Calculated properties

cubic NbCoRhGa [F-43m, #216]; r2SCAN; average volume per atom 14 Å³/atom
C16H12FIO2S [P-1]; r²SCAN+rVV10; electric field gradient (EFG) Vzz at sulfur nuclei -19.6 ×10²¹ V/m²; asymmetry parameter of the electric field gradient at S 0.17; S NQCC (absolute value) 32.9 MHz; highest zero-field quadrupole resonance frequency of the S nuclei 16.5 MHz; electric field gradient (EFG) Vzz at iodine nuclei 106 ×10²¹ V/m²; asymmetry parameter of the electric field gradient at I 0.09
monoclinic Ti2AsTe6 [C2/m, #12]; r²SCAN+rVV10; plasma frequency 2.08 eV; square root of the mean-square Fermi velocity 3.58 ×10⁵ m/s; electrical resistivity times electron MFP 45.1 ×10⁻¹⁶ Ω m²; lowest plasma frequency ωp 1.26 eV; largest intraband plasma frequency 2.94 eV; figure of merit ρλ along the optimal transport axis 25.2 ×10⁻¹⁶ Ω m²
monoclinic Li2Ni2PdO6 [C2/m, #12]; r²SCAN+U; average Bader volume of Li 3.0 Å3; average Bader volume of Ni 7.6 Å3; average Bader volume of Pd 10.8 Å3; average Bader volume of O 12.4 Å3